Q: What does r2SCAN give for a substitutional Ag impurity at the Hg site in tetragonal ordered Hg₀.₅Zn₀.₅O (space group I-42d, #122) (on 1 of 8 sublattice sites)?
A: The ΔE_sub is 0.91 eV.

Task: estimate the HSEsol result for a (11-20)-oriented surface of rhombohedral Cl1 Fr2 H1 (space group R-3m, #166) (film 14.2 angstroms in thickness).
Answer: calculated smallest valence-to-conduction band gap at the same k-point 3.279 eV

Q: What does HSE06 give for a (010)-oriented surface of orthorhombic ordered Sn₀.₂₅Ge₀.₇₅ (space group Imm2, #44) (13.7 Å thick hydrogen-passivated film) (remark: doubtful)?
A: The calculated energy gap is 0.21 eV.

Q: What does r2SCAN give for a neutral Al vacancy defect (next to 4 Pt) in tetragonal Al3 Cu1 Pt2 (space group P-4m2, #115) (simulation box of 24 atoms)?
A: The DOS within ~0.4 eV of E_F is 0.376 states/eV per atom.

Task: estimate the r2SCAN result for a neutral Al vacancy defect (next to 6 Al, 6 Ni and 2 Pt) in tetragonal Al4 Ni3 Pt1 (space group I4/mmm, #139) (simulation box of 32 atoms).
Answer: average outward breathing displacement of the defect's nearest neighbours -0.021 Å and max. displacement of host atoms 0.087 Å

Q: What does r2SCAN give for the (110) surface of Hf3TiPd2 (space group P4mm) (4.6 Å film)?
A: The E_surf is 1.93 J/m².

Q: What does PBEsol give for a substitutional Ge impurity at the Sc site (site 1 of 2) in rhombohedral O6 Sc1 Y3 (space group R-3, #148) (on 1 of 4 sublattice sites)?
A: The net spin magnetic moment per cell is 1 μB and the highest spin moment of any atom is 0.257 μB.

Task: estimate the HSE12 result for a (11-20) slab of Al2 La1 Y4 (~8 Å thick, indexed on the ordered crystal's axes).
Answer: calculated energy gap 0.00 eV

Task: estimate the r2SCAN result for a (0001)-oriented surface of hexagonal As1 Se3 Ti3 (space group P6₃/m, #176) (film 3.5 angstroms in thickness).
Answer: average nearest-neighbour interatomic distance 2.444 Å, slab thickness between the outermost nuclei 4.299 Å and shortest interatomic distance d_min 2.440 Å

Q: What does PBEsol give for a neutral O vacancy defect (site 2 of 6) in monoclinic Cd1 O4 Si1 Zn1 (space group Cm, #8) (simulation box of 28 atoms)?
A: The average outward breathing displacement of the defect's nearest neighbours is 0.376 Å and the max. displacement of host atoms is 1.087 Å.

Task: estimate the rVV10 result for Mn5Ge3 (space group Im-3m).
Answer: average volume per atom 12.3 Å3/atom

Task: estimate the LDA result for tetragonal Cr1 Mn1 V4 (space group P4/mmm, #123) (remark: doubtful: it includes the strain energy of another functional's geometry).
Answer: E_form -0.15 eV per atom

Task: estimate the PBEsol+DMFT result for a substitutional Re impurity at the Mn site in tetragonal Co1 Fe2 Mn2 (space group I4/mmm, #139) (on 1 of 10 sublattice sites).
Answer: long-time d-shell moment in the paramagnet (maximum over sites) 1.964 μB and largest instantaneous d-shell magnetic moment 2.465 μB

Task: estimate the r2SCAN result for a (010)-oriented surface of monoclinic Ca2 In1 Pt2 (space group C2/c, #15) (film 5.6 angstroms in thickness).
Answer: E_surf 0.93 J/m²

Task: estimate the HSE06 result for a substitutional Cd impurity at the Ga site (5-fold site) in tetragonal Au4 Ga3 La2 Zn1 (space group P-4m2, #115) (on 1 of 12 sublattice sites) (remark: doubtful).
Answer: ΔE_sub 0.69 eV

Q: What does r2SCAN give for a substitutional P impurity at the C site (site 4 of 8) in trigonal C4 Si3 Ti1 (space group P3m1, #156) (doped with 12.5% phosphorus)?
A: The lattice constant a is 3.176 Å, the c lattice constant is 21.57 Å, the doped-site bond distance d_avg, averaged over the 4 nearest neighbours is 2.212 Å and the lattice volume change on a per-atom basis is 7.198 %.

Q: What does OFR2 give for trigonal Hf2 S4 Se2 Ta1 (space group P3m1, #156)?
A: The DOS within ~0.4 eV of E_F is 0.285 states/eV per atom.

Q: What does r2SCAN give for rhombohedral Rh1 Sr2 Zn1 (space group R3m, #160)?
A: The DOS within ~0.2 eV of E_F is 0.706 states/eV per atom and the average Fermi velocity is 4.423 10⁵ m/s.

Task: estimate the PBEsol result for Ca2ZnNAs (space group P21/m).
Answer: m_h* (harmonic average over directions) 0.200 m0

Q: What does HSE06 give for rhombohedral Ge3 Se2 Sn2 Te3 (space group R3m, #160)?
A: The average volume per atom is 27.8 Å3/atom.

Task: estimate the r2SCAN+SOC result for rhombohedral Au1 Sn3 Te4 (space group R3m, #160).
Answer: DOS within ~0.4 eV of E_F 0.350 states/eV per atom

Task: estimate the r2SCAN result for a substitutional F impurity at the O site (site 1 of 4) in orthorhombic K2 O6 Si2 Zn1 (space group C222₁, #20) (on 1 of 24 sublattice sites).
Answer: lattice constant a 6.444 Å, unit-cell edge length b 9.612 Å, c lattice constant 10.44 Å, doped-site bond distance d_avg, averaged over the 2 nearest neighbours 1.838 Å and lattice volume change on a per-atom basis 3.090 %

Task: estimate the r2SCAN+rVV10 result for a 2D form of rhombohedral Ge1 Te1 (space group R-3m, #166) (2-layer).
Answer: E_vac − E_VBM 4.21 eV

Q: What does PET-OMat-S (machine-learned potential) give for monoclinic B2 C1 S3 Zr6 (space group C2/m, #12)?
A: The shear modulus (VRH average) is 86.60 GPa, the Hill Young's modulus E_H is 216.4 GPa, the Poisson's ratio (Voigt–Reuss–Hill average) is 0.249, the longitudinal acoustic velocity (polycrystalline average) is 6.689 km/s, the polycrystalline transverse sound velocity is 3.865 km/s and the Debye temperature from elastic constants is 505.2 K.